Task: estimate the LDA result for tetragonal P42/nmc Hf0.5Zr0.5O2 with La substituting 6.25% of the cation sites and charge-compensating vacancies on 1.56% of the O sites (stress-free, one quasi-random Hf15Zr15La2O63 cell) (remark: not checked against measurements; the tetragonal cell is distorted, and is tetragonal only on average).
Answer: calculated band gap (counting any defect levels) 3.99 eV

Q: What does r2SCAN+rVV10 give for the reaction Fe* + SiCl4(g) → [1 Si in Fe's place, with 1 Cl adsorbed]* + FeCl3(g) at a top Fe atom (originally bonded to 5 O) on bare α-Fe2O3(01-12) (1.35 nm² cell) (remark: not checked against measurements; a state may be metastable)?
A: The reaction energy of the conversion is -0.66 eV.

Q: What does DD-PBE0 + transition-state theory with r2SCAN prefactors give for an O vacancy in amorphous In-Ga-Zn oxide (In:Ga:Zn = 5:1:6) (162-atom sample no. 5) (remark: a learned potential made the glass; not checked against measurements)?
A: The log10 of the defect's diffusivity in cm²/s (charge +2, at 100 °C) is -15.5, the log10 of the defect's diffusivity in cm²/s (charge +2, at 200 °C) is -12.4, the log10 of the defect's diffusivity in cm²/s (charge +2, at 300 °C) is -10.5 and the log10 of the defect's diffusivity in cm²/s (charge +2, at 400 °C) is -9.1.

Q: What does DD-PBE0 on HSE06 geometries give for a vacancy–F defect pair (V_Si–F_O) in α-quartz silicon(IV) oxide (No. 154) (charge 0, spin 1/2, about C1 symmetry, nucleus: Si with 4 O at 1.61 to 1.65 Å, 1.65 Å from the atom with the most spin) (remark: the isotropic part lacks core polarization)?
A: The isotropic ²⁹Si hyperfine coupling a is 45.7 MHz and the axial ²⁹Si hyperfine coupling b (A∥ = a + 2b) is -1.12 MHz.

Task: estimate the vdW-DF2 result for ZrCp(NMe2)3 adsorbed on bare Ni(111) (coverage 1.20 per nm², intact).
Answer: shortest bond from adsorbate N to surface Ni 2.15 Å

Task: estimate the TASK result for N on the O site near the a-SiO2/a-InGaZnO4 heterointerface (interface model 2) (6.4 Å into the amorphous InGaZnO4 from interface 1) (remark: one site in one model; the glass itself may hold the carrier; includes a wider rearrangement of the stack; an unsure charge correction; the same calculation in HSE06 missed its lab check).
Answer: transition level above valence band of amorphous InGaZnO4 (+4/-1) 0.70 eV

Q: What does harmonic transition-state theory on optB88-vdW//rev-vdW-DF2 give for CH3NC* → CH3N* + C* on Al-terminated γ-TiAl(110) (remark: the same calculation in rev-vdW-DF2 missed its lab check on barriers)?
A: The log10 of the forward rate constant in s⁻¹ (200 °C) is 5.5, the log10 of the forward rate constant in s⁻¹ (300 °C) is 6.8, the log10 of the forward rate constant in s⁻¹ (400 °C) is 7.7 and the log10 of the backward rate constant in s⁻¹ (300 °C, per site at unit coverages) is -0.9.

Q: What does HSE06-D3(BJ)//r2SCAN+rVV10 give for the reaction Hf* + F* + Al(CH3)3(g) → Hf(CH3)* + AlF(CH3)2(g) at a top Hf atom (originally bonded to 6 F) on amorphous HfF4 (1.39 nm² cell) (remark: not checked against measurements; one site of one small amorphous model)?
A: The reaction energy of the ligand's uptake is 0.18 eV.

Q: What does rev-vdW-DF2//r2SCAN+rVV10 give for the etch reaction 1/2 Al2O3(s) + 3 HCl(g) + 2 NH3(g) → AlCl3(NH3)2(g) + 1.5 H2O(g) of Al2O3 (bulk) (R-3c) (remark: only r2SCAN+rVV10 has a lab check's verdict)?
A: The overall reaction energy per atom removed is -1.09 eV.

Q: What does HSE06 (partly with r2SCAN force constants) + T-matrix and Boltzmann transport give for the Zn interstitial in cubic diamond (carbon) (neutral, 1e20 defects/cm³) (remark: the same calculation in r2SCAN missed its lab check; from a small supercell, whose images affect the defect strongly)?
A: The lattice thermal conductivity at 200 K is 805 W/(m K), the lattice thermal conductivity at 400 K is 397 W/(m K) and the lattice thermal conductivity at 600 K is 357 W/(m K).

Q: What does HSE06 give for a Te–B defect pair (Te_Si–B_Si) in c-elemental silicon (in its lowest form at each charge)?
A: The change in formation energy at a hydrostatic volume change of -1.5% (charge +1, Fermi level at the valence band top) is -38 meV, the change in formation energy at a hydrostatic volume change of +1.5% (charge +1, Fermi level at the valence band top) is 34 meV, the change in formation energy at -2% biaxial strain in the (001) plane in the most favourable orientation (charge +1, Fermi level at the valence band top) is 27 meV, the change in formation energy at +2% biaxial strain in the (001) plane in the most favourable orientation (charge +1, Fermi level at the valence band top) is 219 meV, the change in formation energy at -1% strain under uniaxial stress along [110] in the most favourable orientation (charge +1, Fermi level at the valence band top) is 52 meV and the change in formation energy at +1% strain under uniaxial stress along [110] in the most favourable orientation (charge +1, Fermi level at the valence band top) is 45 meV.

Q: What does rev-vdW-DF2 give for gaseous AlC6Cl2H11O in the saturated vapor over solid Al2(C6H11O)2Cl4 (C6H11O has SMILES [O-]C1CCCCC1) (molecular crystal, space group P-1, 1 formula unit per primitive cell) (remark: this method missed its lab check on differences between like compounds; melting and decomposition are ignored; this method overstates metal-organics' vapor pressures, on average over tenfold; this functional's sublimation energies depend on the pseudopotentials)?
A: The mole fraction (at the temperature where the vapor pressure is 1 Torr) is 5.2e-10.

Task: estimate the a collision-limit estimate on r2SCAN-D4//PBE0-D3(BJ) result for the gas-phase reaction ZnMe(OAc) → ZnMe + OAc (remark: not checked against measurements).
Answer: log10 of an upper bound on the high-pressure rate constant in s⁻¹ (200 °C) -26.9, log10 of an upper bound on the high-pressure rate constant in s⁻¹ (300 °C) -19.0 and log10 of an upper bound on the high-pressure rate constant in s⁻¹ (400 °C) -13.5

Task: estimate the r²SCAN result for an O atom (bonded to 1 In, 1 Ga and 2 Zn; 3.74 Å from the defect) at interstitial H (charge +1; as a hydroxyl; nearest metals Ga at 2.4 Å, In at 2.7 Å, Ga at 2.8 Å, Zn at 2.9 Å and Ga at 2.9 Å) in low-density a-InGaZnO4 (ρ = 5.53 g/cm³) (remark: such values missed their lab check; a learned potential made the glass).
Answer: quadrupole coupling C_Q of ¹⁷O 1.13 MHz and field-gradient asymmetry η 0.37

Q: What does HSE06 on r2SCAN+rVV10 geometries give for Pca2₁ Hf0.5Zr0.5O2 with 6.25% Gd on cation sites, compensated by vacancies on 1.56% of O sites ((111) film at +2% biaxial strain, one quasi-random Hf15Zr15Gd2O63 cell, lowest unconstrained path found for polarization reversal in 32 formula units) (remark: 4f levels left out)?
A: The calculated band gap (at the transition state) is 5.25 eV.

Q: What does ωB97M-V//ωB97X-D3(BJ) give for gaseous PbS2 (name: lead disulfide)?
A: The S 3p share of the orbital emptied by vertical ionization is 97 % and the root-mean-square radius of the orbital emptied by vertical ionization is 2.4 Å.

Task: estimate the r2SCAN+rVV10 result for (0001)-oriented wurtzite AlN between shorted (110)-oriented tungsten electrodes (8 cation planes thick, bcc W strained to fit the film, abrupt single-domain model, polarized from bottom to top, with one N moved from the film's outermost layer into the electrode at the top interface, one per 42 Å², neutral cell) (remark: not checked against measurements).
Answer: distance from the emptied site to the nearest W (after relaxation) 2.65 Å, distance from the emptied site to the nearest Al (after relaxation) 2.10 Å and distance from the moved N to the nearest W (after relaxation) 1.99 Å

Task: estimate the PBEsol result for a Cr-on-Ti substitution in rock-salt titanium(IV) carbide (No. 225) (remark: not checked against measurements).
Answer: change in formation energy at a hydrostatic volume change of -1.5% -104 meV, change in formation energy at a hydrostatic volume change of +1.5% 100 meV, change in formation energy at -2% biaxial strain in the (001) plane -233 meV, change in formation energy at -1% strain under uniaxial stress along [100] -46 meV and change in formation energy at +1% strain under uniaxial stress along [100] 40 meV

Q: What does r²SCAN give for an added Ru atom in a-Ta4N5 (relaxed from the largest voids, mean over sites) (remark: not checked against measurements; a learned potential made the glass; the glass settled further at some sites)?
A: The solution energy (against bulk Ru) is 0.92 eV.

Task: estimate the HSE06 result for a Si vacancy near the interface of SiO2 on 4H-SiC(11-20) (6.8 Å into the 4H-SiC from interface 2, at a site bonded to 4 C) (remark: one site in one model; this method missed its lab check).
Answer: transition level above valence band of 4H-SiC (-1/-2) 2.43 eV, transition level below conduction band of 4H-SiC (-1/-2) 0.70 eV, transition level above valence band of amorphous SiO2 (-1/-2) 4.57 eV, transition level below conduction band of amorphous SiO2 (-1/-2) 2.91 eV, transition level above valence band of 4H-SiC (-2/-3) 2.74 eV and transition level below conduction band of 4H-SiC (-2/-3) 0.39 eV

Task: estimate the ωB97M-V/SMD//B3LYP-D4 result for the aqueous oxidation of the Si-Si bond of Si(OSiH3)(SiH3)(OH)-SiH3 (a cluster model of silicon with oxygen) by peracetic acid (3 further explicit waters, etchant at 1 mol/L, multistep oxidation) (remark: this method missed its lab check).
Answer: Gibbs energy of the reactant complex relative to the separated reactants (25 °C) 20.0 kJ/mol, Gibbs energy of the first transition state relative to the separated reactants (Si-O forms and 3 H transfers, 25 °C) 68.5 kJ/mol, Gibbs energy of the intermediate relative to the separated reactants (adduct, 25 °C) 46.9 kJ/mol, Gibbs energy of the second transition state relative to the separated reactants (Si-O forms, Si-Si breaks, O-O breaks and 2 H transfers, 25 °C) 81.4 kJ/mol and Gibbs energy of the product complex relative to the separated reactants (25 °C) -533.6 kJ/mol

Q: What does transition-state theory on rev-vdW-DF2//r2SCAN+rVV10 give for the reaction Hf(NMe2)4 → Hf(NMe2)3* + NMe2* (Hf(NMe2)4 = tetrakis(dimethylamido)hafnium) at a full inhibitor layer of ethanol (bound by EtOH → C2H5O* + ½ H2; 5.9 per nm²), less one molecule per cell, on bare Mo(110) surface (1.54 nm² cell, gas at 10 Pa) (remark: not checked against measurements; the inhibitors move aside, over an unknown barrier; the reference layer relaxed to a lower form; with estimated vibrations)?
A: The log10 of the rate constant of the reaction from the adsorbed state in s⁻¹ (250 °C) is -16.9.

Task: estimate the RPBE on r2SCAN geometries result for Mo on Ta's site in amorphous TaC (mean over sites) (remark: not checked against measurements; a learned potential made the glass).
Answer: substitution energy (against bulk Mo and bulk Ta) 0.81 eV

Task: estimate the r²SCAN result for Rh on Si's site in RhSi (Pnma).
Answer: relaxation volume (192-site supercell) 4.3 Å³, distance from the defect atom to the nearest Si atom 2.40 Å, displacement of the Rh defect atom from the center of its site 0.18 Å and Bader charge of the Rh defect atom -0.45 e

Task: estimate the binary-encounter-Bethe (BEB) theory on Hartree-Fock orbitals with an ωB97M-V threshold result for gaseous CHFClBr (name: bromochlorofluoromethane) (remark: not checked against measurements).
Answer: total electron-impact ionization cross section at 12 eV 0.140 Å², total electron-impact ionization cross section at 15 eV 1.17 Å², total electron-impact ionization cross section at 20 eV 3.18 Å², total electron-impact ionization cross section at 30 eV 6.16 Å², total electron-impact ionization cross section at 50 eV 8.77 Å² and total electron-impact ionization cross section at 70 eV 9.41 Å²

Task: estimate the r2SCAN on PBEsol geometries result for randomly placed P atoms on W sites in cubic wolfram (W) (No. 229) (12.0 per 100 lattice sites).
Answer: density of states at the Fermi level 0.45 states/(eV atom)

Task: estimate the r2SCAN + dilute-defect thermodynamics result for TiSi (Pnma) (0.2 at.% excess Si) (remark: this method missed its lab check on diffusion in compounds; a lower path may exist).
Answer: effective activation energy at 300 °C of diffusion by the Si antisite-vacancy pair, formation plus migration (along c) 2.91 eV

Q: What does HSE06 give for a Ga atom (bonded to 4 O at 1.82 to 1.88 Å; 2.7 Å from the defect's centre; 5.8 Å into the amorphous InGaZnO4 from the interface) at an O vacancy (charge +2; 6.5 Å into the amorphous InGaZnO4 from the interface) in a stack of bilayer of a-HfO2 on top of a-InGaZnO4 (remark: one small model of the interface)?
A: The intrinsic-atomic-orbital (IAO) charge of Ga (ground state) is 1.13 e.

Q: What does RPBE + transition-state theory with r2SCAN vibrations give for Zr-Al divacancy in cubic Zr3Al (No. 221) (remark: the same calculation in r2SCAN missed its lab check on diffusion in compounds; a lower path may exist)?
A: The log10 of the defect's own diffusion coefficient in cm²/s at 300 °C is -16.3.

Q: What does PBE0-D3(BJ)/SMD//B3LYP-D4 give for the aqueous cleavage of the Si-O bond of Si(OH)3-OSi(OH)3 (a cluster model of SiO2) by acid hydrolysis with H3O⁺ (1 further explicit water, etchant at 1 mol/L, associative path) (remark: this method missed its lab check; with so few waters the separated reactants lie too high, so the etchant seems too reactive)?
A: The Gibbs energy of the reactant complex relative to the separated reactants (25 °C) is 16.8 kJ/mol, the Gibbs energy of the intermediate relative to the separated reactants (adduct, 25 °C) is 78.3 kJ/mol, the Gibbs energy of the second transition state relative to the separated reactants (Si-O breaks and H transfer, 25 °C) is 84.9 kJ/mol and the Gibbs energy of the product complex relative to the separated reactants (25 °C) is 38.2 kJ/mol.

Q: What does r2SCAN-D4//PBE0-D3(BJ) give for the gas-phase reaction In(NMe2)3 + H2S → In(NMe2)2(SH) + HNMe2 (remark: not checked against measurements)?
A: The reaction enthalpy at 298 K is -90.2 kJ/mol.

Task: estimate the transition-state theory on r2SCAN+rVV10 result for (diisopropylamino)silane adsorbed on a full inhibitor layer of (dimethylamino)trimethylsilane (bound by SiMe3(NMe2) → SiC5H14N* + ½ H2; 1.9 per nm²) on bare Ru(0001) surface (1.57 nm² cell) (remark: not checked against measurements; with estimated vibrations).
Answer: log10 of the rate constant of molecular desorption in s⁻¹ (150 °C) 12.5